According to r²SCAN+U, Ag1 Co1 F6 Fr2 [Immm, orthorhombic] has a magnetization M of 0.00 μ_B/atom. According to r²SCAN+U, Cu2 F8 Na1 Sn1 [Cmmm, orthorhombic] has a magnetization M of 0.08 μ_B/atom. At the r2SCAN meta-GGA level, Cu1 O6 Ru1 Sr2 [Cm, monoclinic] shows a magnetization M of 0.00 μ_B/atom. At the r²SCAN+U level, CuMg14NiO16 [Pmmm] shows a magnetization M of 0.00 μ_B/atom.